rhombohedral NbBe3 [R-3m, rhombohedral], r2SCAN structure; hybrid DFT (HSE06); ρ₀λ product along a (constant mean free path approximation): 18.1 ×10⁻¹⁶ Ω m²; ρ₀λ product along c (constant mean free path approximation): 24.8 ×10⁻¹⁶ Ω m²; resistivity-mean free path product ρλ in the constant-λ approximation (from the orientationally averaged conductivity): 19.9 ×10⁻¹⁶ Ω m²